First-principles data

Task: estimate the PET-OMAD-S (machine-learned potential) result for wurtzite MgO (P6_3mc).
Answer: bulk modulus B 115 GPa
In the lab, MgO (Fm-3m) shows a bulk modulus of 160.3 GPa (ground-state structure, not zinc-blende).

Q: What does revPBE give for beta-NaFeO2-type MgSiN2?
A: The mean atomic volume is 11.0 Å3/atom.

Task: estimate the DFT (PBEsol) result for NiSn (Pnma).
Answer: calculated density 9.079 g cm⁻³, average distance from each atom to its closest neighbor 2.519 Å, lattice parameter a 5.797 Å, unit-cell edge length b 3.836 Å, c-axis length 5.836 Å and mean distance between the tin site and the 8 closest atoms 2.740 Å

Q: What does DFT (PBE) give for Li3Ag (Fm-3m)?
A: The stiffness matrix element C44 is 20.12 GPa and the Poisson's ratio (Hill) is 0.364.